| compound | space group | case | method | remark | result | measured |
|---|---|---|---|---|---|---|
| CrMo2CN2 | P-6m2 | substitutional P on the N site (P_N), 1 in every 8 substituted | GGA-PBEsol | - | ΔE_sub 1.34 eV | - |
| CaMgIn | P4/nmm | - | GGA-PBEsol | - | volume 27.2 Å3/atom | - |
| ScVSb | - | (001) film, about 13 Å thick (on the ordered crystal's own axes) | BEEF-vdW | - | work function 3.95 eV | - |
| LaFe2PN | Cmcm | - | GGA-PBEsol | - | volume 13.1 Å3/atom | - |
| YAg5Al7 | C2 | - | r²SCAN | - | a-axis length 10.70 angstrom; cell length b 8.995 angstrom; unit-cell edge length c 5.504 angstrom | - |
| Ga2Al3BAs6 | Cm | neutral interstitial Al (Al_i), supercell size: 72 atoms, reference: pure elements | LDA | doubtful: it includes the strain energy of another functional's geometry | E_form 1.22 eV | - |
| Ni4Si | I4/m | substitutional Zn on the Ni site (Zn_Ni), 25% Zn-doped | LDA | - | N(E) within ~0.4 eV of E_F 0.470 states/eV per atom | - |
| Ru5Al6 | C2/m | substitutional Zn on the Al site (Zn_Al) (13-fold site), 1 in every 18 substituted | r²SCAN | - | a-axis length 7.316 angstrom; cell length b 12.47 angstrom; unit-cell edge length c 4.180 angstrom; average bond length at the dopant site (13 nearest neighbors) 2.766 angstrom; volumetric strain based on volume per atom -0.064 % | - |
| CoPdZn2 | P4/mmm | - | GGA-PBEsol | - | E_form -0.27 eV atom⁻¹ | - |
| Cd2ZnS2Te | P3m1 | (11-20) surface plane, 4.1 Å slab | r²SCAN+D3(BJ) | - | valence band maximum below the vacuum level 6.03 eV | - |
| HfSe3 (hafnium triselenide) | P21/m | substitutional Mg on the Hf site (Mg_Hf), 25% Mg-doped | HSE | - | calculated largest eigenvalue gap in the neighborhood of the Fermi level 0.923 eV; calculated electronic gap between occupied and empty levels 0.923 eV | undoped HfSe3 (ZrSe3 type, P21/m): optical gap = 1.02 eV (diffuse reflectance spectroscopy) |
| CsCuF3 | P4/mbm | (100) surface plane, 12.9 Å slab | EV93 | - | magnetization M 0.12 μB per atom | - |
| Zr2SiAsTe2 | P-4m2 | - | rev-vdW-DF2 | - | N(E) within ~0.4 eV of E_F 0.294 states/eV per atom | - |
| Zn2InAl2 | I4/mmm | - | PET-OMat-S (machine-learned potential) | - | min. optical phonon freq. at Γ (imag. as negative) 65.03 cm-1 | - |
| Rb3TiCl6 | R-3 | - | GGA-PBEsol | - | magnetization M 0.10 μB per atom | - |
| HfZr2TiN4 | P-6m2 | - | MACE-MPA-0 (machine-learned potential) | without LO-TO splitting | highest optical phonon frequency at Γ 598 cm-1 | - |